| Compound | Case | Method | Remark | Result |
|---|---|---|---|---|
| In₂O₃:Hf (Ia-3, [Hf] = 4.8×10²⁰ cm⁻³, 1.56% of In sites) | neutral dopants periodically arranged on sites of symmetry 2 with 6-fold oxygen coordination, undoped lattice constants from r2SCAN, SOC omitted | DFT-r2SCAN | not checked against measurements; another form is close in energy, and other methods may prefer it | Fermi level above the conduction band edge 0.830 eV |
| InGaZnO₄ (R3m) containing 1.4×10²¹ cm⁻³ of Re_Zn defects (11.1% of Zn sites) | structure with Ga and Zn occupying different layers, periodically repeated neutral dopant, undoped r2SCAN lattice parameters, site symmetry 1, scalar-relativistic | DFT-r2SCAN | not checked against measurements; another form is close in energy, and other methods may prefer it | Fermi level above the conduction band edge (undoped host with as many electrons in rigid bands) 1.338 eV; density of states at the Fermi level (undoped host with as many electrons in rigid bands) 2.1e+21 per eV per cm³ |